Calculated properties

Task: estimate the r²SCAN result for VW₂Si₂ in P4/mbm.
Answer: DOS within ~0.2 eV of E_F 0.739 states/eV per atom

Q: What does PET-MAD-S 1.6 (machine-learned potential) give for AgAlSe2O8 in C2/m (remark: without LO-TO splitting)?
A: The highest-frequency Γ mode without LO–TO splitting is 966 cm^-1.

Q: What does GGA-PBEsol give for Cd₃SnSTe₃ in Pm?
A: The DOS within ~0.2 eV of E_F is 0.206 states/eV per atom.

Q: What does LDA give for Zn₃Se₂Te in Imm2?
A: The S-wave velocity of the polycrystalline material is 2.260 km/s and the elastic Debye temperature θ_D is 263.5 K.